First-principles data

- gaseous PtO(CH3)2(CO): r²SCAN-D4//ωB97X-D3(BJ) energy of the triplet relative to the singlet 69.7 kJ/mol
- gaseous Ir((CH3)3CNH)Cl2: PBE0-D3(BJ)//ωB97X-D3(BJ) (remark: strong spin-orbit coupling is left out) energy of the triplet relative to the singlet 29.2 kJ/mol